First-principles data

formula & space group & system & method & result \\
\hline
rhombohedral bismuth telluride & - & Mo$_{\mathrm{i}}$ & DD-RSH-CAM & nearest-neighbour distance d$_{NN}$ of Mo (neighbour: Te), charge +3 2.84 Å; nearest-neighbour distance d$_{NN}$ of Mo (neighbour: Te), charge +1 2.89 Å \\
CdMg$_{3}$Te$_{4}$ & P$\bar{4}$3m, #215 & Mo$_{\mathrm{Cd}}$, alloy with ordered site occupancies & DD-RSH-CAM & nearest-neighbour distance d$_{NN}$ of Mo (neighbour: Te), charge +1 2.71 Å; Mo dopant offset from the lattice site at q = +1 0.15 Å; nearest-neighbour distance d$_{NN}$ of Mo (neighbour: Te), charge 0 2.80 Å; Mo dopant offset from the lattice site at q = 0 0.11 Å \\